Computed values

When a surface Ta atom (bonded to 10 Ta, and to O of the adsorbate; level with the adsorbate-free surface's top heavy atom; one of 2 alike) beside intact adsorbed HCOOH on bare Ta(110) (coverage 0.81 per nm²) is calculated with RPBE ΔSCF on r2SCAN+rVV10 geometries, the core-level Ta 4f7/2 binding energy (from the Fermi level, calibrated to one measured line) is 22.20 eV and the core-level Ta 4f7/2 binding-energy shift (relative to the substrate's own line) is 0.63 eV.